First-principles data

Pt at the Σ7 symmetric tilt grain boundary with [0001] tilt axis and (21-30) boundary plane in hcp Ru, solute concentration at the boundary of 1 atom/0.61 nm² by DFT-r2SCAN (remark: not checked against measurements; the host has moments that may be an artifact) => E_seg^FS (substitutional site in bulk Ru → most stable site on either fracture surface, negative = bound) -0.90 eV